Computed values

Sr₃YPd₈ (space group R3m, rhombohedral) was studied in DFT-r2SCAN, where its interband imaginary permittivity ε″ at 3 eV equals 11 and its interband imaginary permittivity ε″ at 5 eV equals 5.8.
Within DFT-r2SCAN, CaAg₆O₈ (space group Fm3̄m, cubic) is found to have an interband imaginary permittivity ε″ at 0.5 eV of 17, an interband imaginary permittivity ε″ at 0.75 eV of 5.2, an interband imaginary permittivity ε″ at 1 eV of 4.0, an interband imaginary permittivity ε″ at 1.25 eV of 2.0, an interband imaginary permittivity ε″ at 1.5 eV of 2.9 and an interband imaginary permittivity ε″ at 2 eV of 4.1.
LaAg₃Ga₃ (space group P2₁/m, monoclinic) was studied in DFT-r2SCAN, where its interband imaginary permittivity ε″ at 0.5 eV equals 73, its interband imaginary permittivity ε″ at 0.75 eV equals 55, its interband imaginary permittivity ε″ at 1 eV equals 40, its interband imaginary permittivity ε″ at 1.25 eV equals 34, its interband imaginary permittivity ε″ at 1.5 eV equals 25 and its interband imaginary permittivity ε″ at 2 eV equals 21.
Within DFT-r2SCAN, La2In8Ga (space group P4/mmm) is found to have an interband imaginary permittivity ε″ at 3 eV of 11 and an interband imaginary permittivity ε″ at 5 eV of 5.4.
Sn₃TeS₂ (space group Immm, orthorhombic) was studied in r2SCAN+rVV10, where its interband imaginary permittivity ε″ at 0.5 eV equals 18, its interband imaginary permittivity ε″ at 0.75 eV equals 15, its interband imaginary permittivity ε″ at 1 eV equals 27, its interband imaginary permittivity ε″ at 1.25 eV equals 30, its interband imaginary permittivity ε″ at 1.5 eV equals 33 and its interband imaginary permittivity ε″ at 2 eV equals 36.
Ni₈Ga₂Si (space group C2/m, monoclinic) was studied in DFT-r2SCAN, where its interband imaginary permittivity ε″ at 0.5 eV equals 73, its interband imaginary permittivity ε″ at 0.75 eV equals 49, its interband imaginary permittivity ε″ at 1 eV equals 39, its interband imaginary permittivity ε″ at 1.25 eV equals 33, its interband imaginary permittivity ε″ at 1.5 eV equals 25 and its interband imaginary permittivity ε″ at 2 eV equals 16.
Mg₃Ag₄ (space group I4/mmm, tetragonal) was studied in DFT-r2SCAN, where its interband imaginary permittivity ε″ at 3 eV equals 6.7 and its interband imaginary permittivity ε″ at 5 eV equals 2.5.
Within DFT-r2SCAN, NiGaAl (space group Pnma, orthorhombic) is found to have an interband imaginary permittivity ε″ at 0.5 eV of 45, an interband imaginary permittivity ε″ at 0.75 eV of 32, an interband imaginary permittivity ε″ at 1 eV of 21, an interband imaginary permittivity ε″ at 1.25 eV of 17, an interband imaginary permittivity ε″ at 1.5 eV of 17 and an interband imaginary permittivity ε″ at 2 eV of 12.
BaCu2Zn9 (space group I41/amd) was studied in DFT-r2SCAN, where its interband imaginary permittivity ε″ at 3 eV equals 12 and its interband imaginary permittivity ε″ at 5 eV equals 4.2.
Within DFT-r2SCAN, LaAg10Al2 (space group Fmmm) is found to have an interband imaginary permittivity ε″ at 0.5 eV of 112, an interband imaginary permittivity ε″ at 0.75 eV of 76, an interband imaginary permittivity ε″ at 1 eV of 52, an interband imaginary permittivity ε″ at 1.25 eV of 35, an interband imaginary permittivity ε″ at 1.5 eV of 23 and an interband imaginary permittivity ε″ at 2 eV of 13.
PdSe2 (space group Pnnm) was studied in DFT-r2SCAN, where its interband imaginary permittivity ε″ at 0.5 eV equals 36, its interband imaginary permittivity ε″ at 0.75 eV equals 28, its interband imaginary permittivity ε″ at 1 eV equals 17, its interband imaginary permittivity ε″ at 1.25 eV equals 13, its interband imaginary permittivity ε″ at 1.5 eV equals 13 and its interband imaginary permittivity ε″ at 2 eV equals 14.
BaRhPtIn₂ (space group P4/nmm, tetragonal) was studied in DFT-r2SCAN, where its interband imaginary permittivity ε″ at 0.5 eV equals 57, its interband imaginary permittivity ε″ at 0.75 eV equals 38, its interband imaginary permittivity ε″ at 1 eV equals 35, its interband imaginary permittivity ε″ at 1.25 eV equals 29, its interband imaginary permittivity ε″ at 1.5 eV equals 24 and its interband imaginary permittivity ε″ at 2 eV equals 16.
CaPd₆In (space group P6̄m2, hexagonal) was studied in DFT-r2SCAN, where its interband imaginary permittivity ε″ at 3 eV equals 8.6 and its interband imaginary permittivity ε″ at 5 eV equals 5.2.
Within DFT-r2SCAN, PaFeSi (space group Cmcm, orthorhombic) is found to have an interband imaginary permittivity ε″ at 0.5 eV of 38, an interband imaginary permittivity ε″ at 0.75 eV of 64, an interband imaginary permittivity ε″ at 1 eV of 42, an interband imaginary permittivity ε″ at 1.25 eV of 29, an interband imaginary permittivity ε″ at 1.5 eV of 27 and an interband imaginary permittivity ε″ at 2 eV of 25.
Within DFT-r2SCAN, Ba2NiSn6 (space group P-3m1) is found to have an interband imaginary permittivity ε″ at 0.5 eV of 45, an interband imaginary permittivity ε″ at 0.75 eV of 36, an interband imaginary permittivity ε″ at 1 eV of 37, an interband imaginary permittivity ε″ at 1.25 eV of 33, an interband imaginary permittivity ε″ at 1.5 eV of 26 and an interband imaginary permittivity ε″ at 2 eV of 20.
Within DFT-r2SCAN, Cu₂PdTe₄ (space group Imma, orthorhombic) is found to have an interband imaginary permittivity ε″ at 0.5 eV of 82, an interband imaginary permittivity ε″ at 0.75 eV of 48, an interband imaginary permittivity ε″ at 1 eV of 34, an interband imaginary permittivity ε″ at 1.25 eV of 23, an interband imaginary permittivity ε″ at 1.5 eV of 19 and an interband imaginary permittivity ε″ at 2 eV of 14.
Within DFT-r2SCAN, Hf₅Sn₄ (space group P6₃/mcm, hexagonal) is found to have an interband imaginary permittivity ε″ at 3 eV of 16 and an interband imaginary permittivity ε″ at 5 eV of 12.
Within DFT-r2SCAN, YPd₄Sn₃ (space group Pm, monoclinic) is found to have an interband imaginary permittivity ε″ at 3 eV of 9.8 and an interband imaginary permittivity ε″ at 5 eV of 7.9.
Within DFT-r2SCAN, HfPdAu (space group Cmmm, orthorhombic) is found to have an interband imaginary permittivity ε″ at 3 eV of 17 and an interband imaginary permittivity ε″ at 5 eV of 14.
Within DFT-r2SCAN, La₃NiPt₂Zn₃ (space group P6̄2m, hexagonal) is found to have an interband imaginary permittivity ε″ at 3 eV of 9.9 and an interband imaginary permittivity ε″ at 5 eV of 7.7.
Within DFT-r2SCAN, Zr₂IrIn (space group P4/mmm, tetragonal) is found to have an interband imaginary permittivity ε″ at 0.5 eV of 31, an interband imaginary permittivity ε″ at 0.75 eV of 34, an interband imaginary permittivity ε″ at 1 eV of 40, an interband imaginary permittivity ε″ at 1.25 eV of 31, an interband imaginary permittivity ε″ at 1.5 eV of 28 and an interband imaginary permittivity ε″ at 2 eV of 21.
Eu₂Sc₂Sn₂O (space group I4/mmm, tetragonal) was studied in DFT-r2SCAN, where its interband imaginary permittivity ε″ at 0.5 eV equals 31, its interband imaginary permittivity ε″ at 0.75 eV equals 19, its interband imaginary permittivity ε″ at 1 eV equals 15, its interband imaginary permittivity ε″ at 1.25 eV equals 15, its interband imaginary permittivity ε″ at 1.5 eV equals 14 and its interband imaginary permittivity ε″ at 2 eV equals 12.
Within DFT-r2SCAN, Y₃ScZn₂ (space group Pmc2₁, orthorhombic) is found to have an interband imaginary permittivity ε″ at 3 eV of 12 and an interband imaginary permittivity ε″ at 5 eV of 5.3.
VNi₉Al₂ (space group P4/mmm, tetragonal) was studied in DFT-r2SCAN, where its interband imaginary permittivity ε″ at 3 eV equals 13 and its interband imaginary permittivity ε″ at 5 eV equals 5.9.
Within DFT-r2SCAN, Ca₃Pd₈Zn (space group R3m, rhombohedral) is found to have an interband imaginary permittivity ε″ at 0.5 eV of 76, an interband imaginary permittivity ε″ at 0.75 eV of 52, an interband imaginary permittivity ε″ at 1 eV of 39, an interband imaginary permittivity ε″ at 1.25 eV of 39, an interband imaginary permittivity ε″ at 1.5 eV of 27 and an interband imaginary permittivity ε″ at 2 eV of 15.
BaAu₂Si (space group I4̄2d, tetragonal) was studied in DFT-r2SCAN, where its interband imaginary permittivity ε″ at 0.5 eV equals 40, its interband imaginary permittivity ε″ at 0.75 eV equals 55, its interband imaginary permittivity ε″ at 1 eV equals 34, its interband imaginary permittivity ε″ at 1.25 eV equals 27, its interband imaginary permittivity ε″ at 1.5 eV equals 20 and its interband imaginary permittivity ε″ at 2 eV equals 8.7.
TiPtCu₂ (space group P2₁/m, monoclinic) was studied in DFT-r2SCAN, where its interband imaginary permittivity ε″ at 0.5 eV equals 40, its interband imaginary permittivity ε″ at 0.75 eV equals 37, its interband imaginary permittivity ε″ at 1 eV equals 30, its interband imaginary permittivity ε″ at 1.25 eV equals 25, its interband imaginary permittivity ε″ at 1.5 eV equals 23 and its interband imaginary permittivity ε″ at 2 eV equals 26.
La₂Rh₃Si₅ (space group Ibam, orthorhombic) was studied in DFT-r2SCAN, where its interband imaginary permittivity ε″ at 3 eV equals 13 and its interband imaginary permittivity ε″ at 5 eV equals 10.
Pd₂Al₁₃ (space group P1̄, triclinic) was studied in DFT-r2SCAN, where its interband imaginary permittivity ε″ at 0.5 eV equals 206, its interband imaginary permittivity ε″ at 0.75 eV equals 116, its interband imaginary permittivity ε″ at 1 eV equals 75, its interband imaginary permittivity ε″ at 1.25 eV equals 52, its interband imaginary permittivity ε″ at 1.5 eV equals 43 and its interband imaginary permittivity ε″ at 2 eV equals 28.
Within DFT-r2SCAN, Pt₂CuSn₄ (space group R3̄m, rhombohedral) is found to have an interband imaginary permittivity ε″ at 0.5 eV of 57, an interband imaginary permittivity ε″ at 0.75 eV of 64, an interband imaginary permittivity ε″ at 1 eV of 43, an interband imaginary permittivity ε″ at 1.25 eV of 33, an interband imaginary permittivity ε″ at 1.5 eV of 25 and an interband imaginary permittivity ε″ at 2 eV of 14.
Within DFT-r2SCAN, Ti₂PbC (space group P6₃/mmc, hexagonal) is found to have an interband imaginary permittivity ε″ at 0.5 eV of 54, an interband imaginary permittivity ε″ at 0.75 eV of 28, an interband imaginary permittivity ε″ at 1 eV of 20, an interband imaginary permittivity ε″ at 1.25 eV of 20, an interband imaginary permittivity ε″ at 1.5 eV of 22 and an interband imaginary permittivity ε″ at 2 eV of 16.
BaHfPt (space group P4/nmm, tetragonal) was studied in DFT-r2SCAN, where its interband imaginary permittivity ε″ at 0.5 eV equals 19, its interband imaginary permittivity ε″ at 0.75 eV equals 18, its interband imaginary permittivity ε″ at 1 eV equals 12, its interband imaginary permittivity ε″ at 1.25 eV equals 12, its interband imaginary permittivity ε″ at 1.5 eV equals 16 and its interband imaginary permittivity ε″ at 2 eV equals 13.